Simulation summary

## In-Ga-Zn oxide (amorphous, 3:1:1 metal atomic ratio), Ga atom (bonded to 4 O; 2.87 Å from the defect) at interstitial H (charge -1; as H on metal; nearest metals In at 1.7 Å, Ga at 2.4 Å, Ga at 2.9 Å, In at 2.9 Å and In at 3.2 Å)
DFT-r2SCAN results
remark: not checked against measurements; a learned potential made the glass; usually not the lowest form at this charge; without the cell's charged background, about 0.2 eV higher per unit of positive charge; with the core hole its sign may differ
initial-state Ga 1s binding-energy shift (relative to its element's mean in the defect-free film): 0.06 eV
initial-state Ga 1s binding-energy shift (relative to the same atom without the defect): 0.15 eV

## perovskite SrHfO3 with 1 In for Hf and 1 interstitial H in 8 formula units, lowest arrangement found, stress-free, space group P1, pseudocubic axes a ≤ b ≤ c
DFT (LDA) results
remark: not checked against measurements
lattice constant a: 4.035 Å
lattice constant b: 4.051 Å
lattice constant c: 4.058 Å
volume per formula unit: 66.34 Å³
mean bond angle at the anions that join octahedra: 154.5 degrees
largest deviation of a cell angle from 90°: 0.8 degrees

## aqueous cleavage of the Ge-Ge bond of GeH3-GeH3 (a cluster model of germanium) by water (helped by NH3), 3 further explicit waters, etchant at 1 mol/L, direct path with no adduct
PBE0-D3(BJ)/SMD//B3LYP-D4 results
remark: this method missed its lab check; ωB97M-V's barriers for Ge and SiGe are far above those from measured etch rates
Gibbs energy barrier at 25 °C (largest rise from the reactants or any minimum reached first): 127.5 kJ/mol
log10 of the Eyring rate per bond in s⁻¹ (25 °C, 1 mol/L of etchant): -9.5

## clean W(100) surface, one impact of a neutral 25 eV He atom, incident along the normal, on a line that passes 0.90 Å from W at the top and 1.31 Å from W 1.5 Å below the top, slab at 0 K, depths below the host's highest atom, negative above it
r2SCAN molecular dynamics results
remark: one trajectory, not a mean
distance from the projectile to its nearest atom (at 12.7 fs): 1.37 Å
distance from the projectile to its nearest atom (at 15.1 fs): 1.42 Å
distance from the projectile to its nearest atom (at 40.7 fs): 1.06 Å
distance from the projectile to its nearest atom (at 47.9 fs): 1.50 Å
distance from the projectile to its nearest atom (at 96.4 fs): 1.62 Å
distance from the projectile to its nearest atom (at 191.6 fs): 1.73 Å

## amorphous GaZnO_x (Ga/Zn = 1/5), Zn atom (bonded to 4 O; 3.60 Å from the defect) at interstitial H (charge -1; as a hydroxyl; nearest metals Zn at 2.2 Å, Zn at 2.3 Å, Zn at 2.3 Å, Zn at 2.4 Å and Zn at 2.5 Å)
LAK on r2SCAN geometries results
remark: such values missed their lab check; a learned potential made the glass; it may ionize in a larger cell; metals trap two of the electrons, and in HSE06 such forms are almost never as stable as charge +1
quadrupole coupling C_Q of ⁶⁷Zn: -23.7 MHz

## baddeleyite-type HfO$_{2}$, S atom occupying an O lattice site neighboring the O vacancy (SO–VO), on the O site with 3 Hf neighbours at a mean 2.08 Å and the O site with 3 Hf neighbours at a mean 2.08 Å, net spin 0 μB at charge +2 and 1 μB at charge +1, in a metastable form at charge +1
DFT-HSE06 results
remark: it has rearranged away from the named sites; the host also self-traps holes; such values missed their lab check
emission width at 0 K (hole capture at charge +1): 0.49 eV

## 4H-SiC in P63mc, Ru on Si's site, 4H polytype, charge -1, spin 1/2, on the hexagonal site of Si, about Cs symmetry, nucleus: Si with 4 C at 1.86 to 1.90 Å, 3.09 Å from the atom with the most spin
PBEsol on HSE06 geometries results
remark: the isotropic part lacks core polarization
isotropic ²⁹Si hyperfine coupling a: -21.9 MHz
axial ²⁹Si hyperfine coupling b (A∥ = a + 2b): -1.11 MHz

## gaseous SnCl3(SMe), name: trichloro(methanethiolato)tin
binary-encounter-Bethe (BEB) theory on G0W0 levels//ωB97X-D3(BJ) results
remark: not checked against measurements
electron energy at the peak of the ionization cross section: 66 eV

## the gas-phase reaction Ru(EtCp)(dmpd) + Si(NH2)4 → Ru(dmpd)(NH2) + Si(NH2)3(cyclo[C(CH2CH3)CHCHCHCH]), second reactant: a molecular model of an amino group; surface modeled: silicon nitride; dmpd: 2,4-dimethylpentadienyl
ωB97M-V//ωB97X-D3(BJ) results
remark: not checked against measurements; another of the model's groups binds in the highest saddle, which may lie too low; a lower saddle may exist
transition-state enthalpy at 298 K (relative to the separated reactants, singlet path, step 2 of 2): 220.3 kJ/mol

## t-ZrO$_{2}$ (101) slab in vacuum (P42/nmc, 6 cation layers), indexed on a 3.6 × 3.6 × 5.2 Å cell, bare, doped with 2 Ga for Zr and 1 O vacancy per 45 Å² cell, dopants in the second cation layer
LDA on r2SCAN+rVV10 geometries results
remark: not checked against measurements
solution energy (taking up β-Ga2O3 and giving off monoclinic ZrO2): 0.624 eV per Ga
change on doping in the vacuum-level step (face near the dopants minus far face): -0.20 eV

## amorphous In$_{2}$O$_{3}$, O atom (bonded to 4 In; 3.20 Å from the defect) at interstitial H (charge -1; as H on metal; nearest metals In at 1.9 Å, In at 2.7 Å, In at 2.9 Å, In at 3.1 Å and In at 3.2 Å)
DFT-r2SCAN results
remark: such values missed their lab check; a learned potential made the glass; usually not the lowest form at this charge
quadrupole coupling C_Q of ¹⁷O: 4.03 MHz
field-gradient asymmetry η: 0.32

## RuSi in Pm$\bar{3}$m, Re diffusing by the vacancy mechanism, on Ru's site, paired with a vacancy of Ru
optB86b-vdW on r2SCAN geometries results
remark: not checked against measurements
solute-vacancy binding energy (positive if they attract): -0.12 eV

## Al(C2H5)2(EtCp) adsorbed on Al/Ru-terminated RuAl(110)
rev-vdW-DF2 results
remark: an adsorbate's ring lies on the surface, and has nearly left its metal
C-H bond length within the adsorbate: 1.15 Å

## TiAlN$_{2}$ in I4$_{1}$/amd, S bound to the Al vacancy, S next to 2 N, one Ti atom moved from its own site to a site of Al, including the vacancy's formation, S taken from S2 gas, removed Al referred to the pure element
r2SCAN+rVV10 on rescaled r2SCAN geometries results
remark: not checked against measurements
solution energy (without zero-point energy): 5.37 eV
solution energy (with zero-point energy from r2SCAN): 5.42 eV

## bare Ti(0001), ordered monolayer of the amine C12H27N (R-NH2 → RNH2*, R = dodecyl)
optB88-vdW on rev-vdW-DF2 geometries results
remark: not checked against measurements; r2SCAN+rVV10's magnetism here may be an artefact; a small difference, which magnifies errors; at one density or more, without spin, though the layer may be magnetic
reaction energy per added molecule (on going from 3.85 to 4.49 per nm², negative if favourable): -2.1 eV
reaction energy per added molecule (on going from 4.49 to 5.39 per nm², negative if favourable): -1.7 eV

## polar orthorhombic ZrO$_{2}$ (space group Pca2_1) with 6.25% of the cations replaced by Sr and 12.5% by Ta, stress-free, one quasi-random Zr26Ta4Sr2O64 cell, uniform polarization reversal with the polar and spacer layers swapping roles
DFT-PBEsol results
remark: not checked against measurements
energy of the reversed state relative to the start, with the dopants left in place: 4.4 meV per formula unit
spontaneous polarization (half the charge switched along c): 49.9 μC/cm²

## a-Na$_{2}$Si$_{2}$O$_{5}$, one He atom
PBE0-D3(BJ) on r2SCAN+rVV10 geometries results
remark: not checked against measurements; a learned potential made the glass; in some cells the top is approximate, as no saddle converged
barrier to permeation (highest point of the easiest path through the glass, relative to the free gas, median over 5 cells): 0.57 eV
barrier to diffusion (highest point of the easiest path through the glass, relative to the lowest site, median over 5 cells): 0.61 eV

## dimerized Si$_{0.5}$Ge$_{0.5}$(100)-(2×1) with all dimer atoms singly capped by chlorine, etch step Cl2(g) → Cl (held as an anion, near the surface but with no covalent bond to it) + Cl (on a further Ge and a further Si), with the surface's Ge-Si parted (the first reaction of Cl2 near the Si-Ge back bond of (*Ge)2(*GeCl)SiCl), near the site: one Ge that starts bonded to Si at 2.38, Ge at 2.44, Ge at 2.44 and Ge at 2.45 Å, 1.22 nm² cell
transition-state theory on r2SCAN+rVV10 results
remark: this method missed its lab check on barriers; another bond may react more easily; one random arrangement of the alloy
log10 of the rate of crossing the barrier in s⁻¹ (from the gas at 1 Torr, per free site, 25 °C): -4.0
log10 of the rate of crossing the barrier in s⁻¹ (from the gas at 1 Torr, per free site, 250 °C): -1.3
log10 of the rate of crossing the barrier in s⁻¹ (from the gas at 1 Torr, per free site, 600 °C): 0.3
log10 of the rate constant of crossing the barrier in s⁻¹ (from the adsorbed state, 25 °C): 2.5
log10 of the rate constant of crossing the barrier in s⁻¹ (from the adsorbed state, 250 °C): 6.4

## rutile TiO$_{2}$, Ir atom occupying a Ti lattice site (IrTi), charge +3, spin 1, about D2h symmetry, nucleus: O with 3 Ti at 1.94 to 1.98 Å, 3.54 Å from the atom with the most spin, mean of 4 alike
r2SCAN on HSE06 geometries results
remark: the ground state is unsure
quadrupole coupling eQVzz/h of ¹⁷O: 1.38 MHz
net spin on the atom (in its Voronoi cell): 0.010 electrons

## interface model of orthorhombic Hf$_{0.5}$Zr$_{0.5}$O$_{2}$(100) on a-SiO$_{2}$, O atom (bonded to 1 Si at 1.65 Å, 1 Zr at 2.07 Å and 1 Hf at 2.47 Å; 3.6 Å from the defect's centre; at the interface) at an O vacancy with added 2 H (charge +2; 0.7 Å into the amorphous SiO2 from the interface) in a stack
r2SCAN ΔSCF on HSE06 geometries results
remark: atoms' shifts narrowly missed their lab check; one small model of the interface; the alloy is an ordered stand-in; includes a wider rearrangement of the stack
core-level O 1s binding-energy shift (relative to the mean line inside the orthorhombic Hf0.5Zr0.5O2 without the defect): 1.10 eV

## the reaction Rh(C2H4)(Cp)* → Rh(Cp)* + C2H4* on Rh(111)
harmonic transition-state theory on r2SCAN+rVV10//rev-vdW-DF2 results
remark: the same calculation in rev-vdW-DF2 missed its lab check on barriers; an adsorbate's ring lies on the surface, and has nearly left its metal; the slab's lower magnetic state isn't used
log10 of the forward rate constant in s⁻¹ (200 °C): 8.7
log10 of the forward rate constant in s⁻¹ (300 °C): 9.4
log10 of the forward rate constant in s⁻¹ (400 °C): 9.8

## rutile GeO$_{2}$ in P4$_{2}$/mnm, Ga atom occupying a Ge lattice site neighboring a N atom occupying an O lattice site (GaGe–NO), charge +4, C1 symmetry, atom: the defect's N, with 2 O as neighbours
DFT-r2SCAN results
on-site force constant (stiffest axis, with all other atoms held): 50.3 eV/Å²
on-site force constant (middle axis, with all other atoms held): 46.3 eV/Å²
on-site force constant (softest axis, with all other atoms held): 9.40 eV/Å²

## Al(CH$_{3}$)$_{2}$Cl + SiH$_{2}$I$_{2}$ → Al(CH$_{3}$)ClI + SiH$_{2}$ICH$_{3}$ (gas-phase ligand exchange)
CCSD(T)//ωB97X-D3(BJ) results
remark: not checked against measurements
reaction enthalpy at 298 K: -74.7 kJ/mol

## beta-Ga$_{2}$O$_{3}$, Ta atom occupying a Ga lattice site (TaGa), octahedral Ga site, charge +2
PBEsol (partly with r2SCAN force constants) + T-matrix results
remark: not checked against measurements; the defect's scattering is probably a little low; a charged defect's resonance can depend on the cell's size
lowest resonant phonon-scattering frequency (sharp or broad, from the scattering phase shifts): 2.1 THz